First-principles data

At the r2SCAN level, AlCrF6 (R-3) shows a shear modulus of 56 GPa and a Young's modulus of elasticity of 117 GPa.